DFT results

Q: What does HSE06 give for rubidium lithium cobalt fluoride (Rb2LiCoF6) (Immm)?
A: The calculated bandgap energy is 4.06 eV.

Task: estimate the r²SCAN result for the Sr-Ni compound Sr2Ni17 (R-3m).
Answer: calculated bandgap energy 0.00 eV

Task: estimate the r²SCAN result for niobium chromium manganese boride (Nb2CrMn5B2) (P4/mbm).
Answer: calculated bandgap energy 0.00 eV

Q: What does HSE06 give for potassium mercury fluoride (KHgF3) (Pm-3m)?
A: The calculated bandgap energy is 2.27 eV.

Task: estimate the HSE06 result for rubidium uranium oxide (Rb5UO5) (C2/m).
Answer: calculated bandgap energy 0.00 eV

Q: What does r²SCAN give for calcium nickel gallium silicide (Ca3NiGa3Si2) (P-62m)?
A: The calculated bandgap energy is 0.00 eV.

Task: estimate the HSE06 result for HgAs2S4 (C2/m).
Answer: calculated bandgap energy 1.98 eV

Task: estimate the r²SCAN result for the Sr-Pd-In compound SrPd4In2 (I4/mcm).
Answer: calculated bandgap energy 0.00 eV

Task: estimate the HSE06 result for Ta3SeCl7 (P3m1).
Answer: calculated bandgap energy 1.64 eV

Q: What does r²SCAN give for yttrium iron boride (Y2Fe3B6) (Cmmm)?
A: The calculated bandgap energy is 0.00 eV.

Task: estimate the HSE06 result for cesium cadmium gold telluride (CsCdAuTe2) (Cmme).
Answer: calculated bandgap energy 2.57 eV

Q: What does HSE06 give for CeRuH6 (R-3m)?
A: The calculated bandgap energy is 1.62 eV.

Task: estimate the r²SCAN result for ytterbium iridium antimonide (YbIrSb) (Pnma).
Answer: calculated bandgap energy 0.00 eV

Q: What does HSE06 give for FrBr2 (I4/mmm)?
A: The calculated bandgap energy is 2.62 eV.

Task: estimate the HSE06 result for β-Si3N4 (P63/m).
Answer: calculated bandgap energy 5.77 eV
As measured, Si3N4 (amorphous) has a band gap of 5.0 eV (298 K).

Q: What does HSE06 give for MgCr2Te4 (Fd-3m)?
A: The calculated bandgap energy is 0.62 eV.

Q: What does HSE06 give for the Sr-Au-Zn compound SrAu4Zn (C2/m)?
A: The calculated bandgap energy is 0.00 eV.

Task: estimate the HSE06 result for titanium selenide (Ti2Se3) (P21/m).
Answer: calculated bandgap energy 0.47 eV

Q: What does HSE06 give for In2ZrF6 (P-3m1)?
A: The calculated bandgap energy is 1.47 eV.

Task: estimate the HSE06 result for calcium silver fluoride (CaAg5F8) (I-4).
Answer: calculated bandgap energy 1.66 eV

Task: estimate the r²SCAN result for Pb8Y6OF32 (R-3).
Answer: calculated bandgap energy 4.74 eV

Q: What does HSE06 give for thallium barium protactinium sulfide (TlBaPaS4) (I4mm)?
A: The calculated bandgap energy is 2.11 eV.

Q: What does r²SCAN give for Sc2RhPd (Fm-3m)?
A: The calculated bandgap energy is 0.00 eV.

Q: What does HSE06 give for strontium nickel niobium oxide (Sr2NiNbO6) (I4/m)?
A: The calculated bandgap energy is 0.83 eV.

Q: What does HSE06 give for ZrHSeBr (R3m)?
A: The calculated bandgap energy is 2.46 eV.

Task: estimate the r²SCAN result for Zr3AsSe3 (I4132).
Answer: calculated bandgap energy 0.00 eV

Task: estimate the HSE06 result for KCuPO4·H2O (P21/c).
Answer: calculated bandgap energy 4.05 eV

Q: What does HSE06 give for lanthanum iron germanide (La2FeGe2) (C2/m)?
A: The calculated bandgap energy is 0.00 eV.

Q: What does r²SCAN give for the Pd-Al-Sn compound Pd2AlSn4 (R-3m)?
A: The calculated bandgap energy is 0.00 eV.

Q: What does HSE06 give for SrMnNiAs2 (I-4m2)?
A: The calculated bandgap energy is 0.00 eV.

Task: estimate the HSE06 result for rubidium yttrium plutonium oxide (Rb2YPuO6) (Fm-3m).
Answer: calculated bandgap energy 3.09 eV

Task: estimate the HSE06 result for C22H30N4O12Zn3 (P-1).
Answer: calculated bandgap energy 3.20 eV